Simulation summary

L12 Pt₃Sn, Zn_Pt, on 1 of 24 sublattice sites; WC; electronic density of states near the Fermi level (within about 0.4 eV): 0.333 states/eV per atom
LaIrSiP (P4/nmm), neutral P vacancy, 32-atom cell; HSE06; electronic density of states near the Fermi level (within about 0.4 eV): 0.289 states/eV per atom
cubic Ni1 Ti2 (Fd3̄m, cubic), Ag_Ti (6-fold site), on 1 of 16 sublattice sites; HSE06; electronic density of states near the Fermi level (within about 0.4 eV): 0.605 states/eV per atom
HfNbCN (P3m1); r²SCAN; electronic density of states near the Fermi level (within about 0.4 eV): 0.317 states/eV per atom
HfNb5Mn4Ru2 (I4mm), close pair; r²SCAN; electronic density of states near the Fermi level (within about 0.4 eV): 0.434 states/eV per atom; energy of the pair relative to the two isolated defects: -0.244 eV
hexagonal Co1 Fe1 Si1 (P6̄2m, hexagonal), Ru_Co, on 1 of 9 sublattice sites; r²SCAN; electronic density of states near the Fermi level (within about 0.4 eV): 0.527 states/eV per atom; spin polarisation near the Fermi level: -57.05 %; net spin magnetic moment per cell: 28.6 μ_B; largest local spin magnetic moment μ_spin: 2.810 μ_B
orthorhombic Al1 B4 Mn3 (Pmmm, orthorhombic), V_Al×, 32-atom supercell; r²SCAN; electronic density of states near the Fermi level (within about 0.4 eV): 0.476 states/eV per atom; spin polarisation near the Fermi level: -23.90 %
tetragonal Fe2 Ni9 Ta1 (P4/mmm, tetragonal), V_Fe×, 48-atom supercell; PBEsol; electronic density of states near the Fermi level (within about 0.4 eV): 0.751 states/eV per atom; spin polarisation near the Fermi level: -34.76 %; net spin magnetic moment per cell: 34.48 μ_B; largest local spin magnetic moment μ_spin: 3.004 μ_B
Ti3AlN2 (P63/mmc), Bi substituting for Ti (6-fold site), 1 in 24; TM; electronic density of states near the Fermi level (within about 0.4 eV): 0.482 states/eV per atom
YAgAl (P31m), neutral Al interstitial, 54-atom cell; PBEsol; electronic density of states near the Fermi level (within about 0.4 eV): 0.551 states/eV per atom
orthorhombic La1 Si1 Zn3 (Fmm2, orthorhombic); PBEsol+D3(BJ); electronic density of states near the Fermi level (within about 0.4 eV): 0.295 states/eV per atom
rhombohedral Al4 Rh3 (R3̄m, rhombohedral), Hᵢ×, 28-atom supercell; r²SCAN; electronic density of states near the Fermi level (within about 0.4 eV): 0.367 states/eV per atom
rhombohedral La6 O12 Sn1 (R3̄, rhombohedral); AM05; electronic density of states near the Fermi level (within about 0.4 eV): 1.022 states/eV per atom
Nb2VW (P4/mmm), Zr substituting for V, 1 in 8; HSE06 (remark: not the ground state; doubtful); electronic density of states near the Fermi level (within about 0.4 eV): 1.003 states/eV per atom
monoclinic As1 Ga4 N3 (Pm, monoclinic), V_As× (site 1 of 2), 32-atom supercell; HSE06; electronic density of states near the Fermi level (within about 0.4 eV): 0.052 states/eV per atom
tetragonal Nb4 Ni1 P1 (P4/mcc, tetragonal); HISS; electronic density of states near the Fermi level (within about 0.4 eV): 0.587 states/eV per atom
trigonal Co3 Fe1 (P3̄m1, trigonal); optB88-vdW; electronic density of states near the Fermi level (within about 0.4 eV): 1.262 states/eV per atom; spin polarisation near the Fermi level: -11.69 %; largest local spin magnetic moment μ_spin: 1.521 μ_B
tetragonal Ca2 P2 Pt5 (P4/mmm, tetragonal), Y_Ca (16-fold site), on 1 of 8 sublattice sites; PBEsol; electronic density of states near the Fermi level (within about 0.4 eV): 0.297 states/eV per atom
YNiZn11 (P-1); r²SCAN; electronic density of states near the Fermi level (within about 0.4 eV): 0.339 states/eV per atom
trigonal Mo1 N1 (P31c, trigonal), As_Mo (site 1 of 2), on 1 of 24 sublattice sites; AM05; electronic density of states near the Fermi level (within about 0.4 eV): 0.416 states/eV per atom
monoclinic O2 S1 Sc6 Zr3 (C2/m, monoclinic); HSE06; electronic density of states near the Fermi level (within about 0.4 eV): 0.603 states/eV per atom; VRH shear modulus G: 48.38 GPa; E_Hill: 124.3 GPa; highest Γ-point phonon frequency of the simulation cell: 450.9 cm^-1; Poisson's ratio νH in the Hill approximation: 0.284; longitudinal sound velocity vl (polycrystalline): 6.027 km/s
SrRu2IrGa4 (R-3m), neutral Ga vacancy (4-fold site), 32-atom cell; HSE06; electronic density of states near the Fermi level (within about 0.4 eV): 0.416 states/eV per atom
tetragonal Sb1 Zr2 (I4/mmm, tetragonal), V_Sb×, 30-atom supercell; r2SCAN+SOC; electronic density of states near the Fermi level (within about 0.4 eV): 0.722 states/eV per atom
Ca2ZnNAs (P4/mmm); vdW-DF-cx; electronic density of states near the Fermi level (within about 0.4 eV): 0.116 states/eV per atom
tetragonal B4 Co4 Ta1 Y1 (P4/mmm, tetragonal), V_Co×, 40-atom supercell; OFR2; electronic density of states near the Fermi level (within about 0.4 eV): 0.538 states/eV per atom
eta-Ti₃Cu₃O, Ga_Cu (6-fold site), on 1 of 12 sublattice sites; r²SCAN; electronic density of states near the Fermi level (within about 0.4 eV): 0.860 states/eV per atom
Mg2YCu9 (C2/m); optB88-vdW; electronic density of states near the Fermi level (within about 0.4 eV): 0.408 states/eV per atom
tetragonal Yb1 Zn11 (I4₁/amd, tetragonal), Cd_Zn (site 1 of 3), on 1 of 22 sublattice sites; PBEsol (remark: doubtful: the average over energy may be far from the value at the Fermi level itself, and can even change the other way); electronic density of states near the Fermi level (within about 0.4 eV): 0.987 states/eV per atom
orthorhombic Al2 Cu1 Rh1 (Cmme, orthorhombic); r²SCAN; electronic density of states near the Fermi level (within about 0.4 eV): 0.108 states/eV per atom
monoclinic O2 S1 Se3 Sn4 Te2 (Pm, monoclinic); PBEsol; electronic density of states near the Fermi level (within about 0.4 eV): 0.203 states/eV per atom
tetragonal Al1 Fe1 Si1 (I4mm, tetragonal), Ni_Al, on 1 of 9 sublattice sites; r²SCAN; electronic density of states near the Fermi level (within about 0.4 eV): 0.191 states/eV per atom; spin polarisation near the Fermi level: 41.34 %; net spin magnetic moment per cell: 6.001 μ_B; largest local spin magnetic moment μ_spin: 1.014 μ_B
Ti2WTa2C5 (R3m), neutral C interstitial, 40-atom cell; OFR2; electronic density of states near the Fermi level (within about 0.4 eV): 0.258 states/eV per atom